{"formula": "t-HfO2 (110) slab in vacuum (P42/nmc, 3 cation layers)", "case": "indices based on a 3.6 × 3.6 × 5.2 Å unit cell, bare surfaces", "xc": "r2SCAN+rVV10", "remark": "not checked against measurements", "energy of the crystal that it was cut from relative to the bulk monoclinic (P21/c) phase [meV per cation]": 127.8}
{"formula": "Pca2_1 ZrO2 (111) slab in vacuum (8 cation layers)", "case": "top and bottom surfaces each losing 4 O per 46 Å² cell and gaining 2 F per O lost, polar direction c", "xc": "r2SCAN+rVV10", "remark": "not checked against measurements", "energy of the crystal that it was cut from relative to the bulk monoclinic (P21/c) phase [meV per cation]": 34.8, "vacuum level at the polarization's positive face minus that at its negative face [eV]": -1.90, "change in ionisation energy from the bare film (from the bulk band edge, mean of both faces) [eV]": 1.38}
{"formula": "t-Hf0.5Zr0.5O2 (101) slab in vacuum (P42/nmc, 2 cation layers)", "case": "indexed on a 3.6 × 3.6 × 5.2 Å cell, Hf and Zr in alternate planes, in-plane lattice relaxed, with areas as cut, bare", "xc": "r2SCAN on r2SCAN+rVV10 geometries", "remark": "not checked against measurements", "energy of the crystal that it was cut from relative to the bulk monoclinic (P21/c) phase [meV per cation]": 114.1}